C substituting for O, with H added, near the a-HfO<sub>2</sub>/a-In<sub>3</sub>GaZn<sub>2</sub>O<sub>8</sub> interface, 2.5 Å into the a-In<sub>3</sub>GaZn<sub>2</sub>O<sub>8</sub> from interface 1; TASK (remark: one site in one model; a metastable level in HSE06; the same calculation in HSE06 missed its lab check); defect level (0/-1) above E<sub>V</sub> of a-In<sub>3</sub>GaZn<sub>2</sub>O<sub>8</sub> 1.01 eV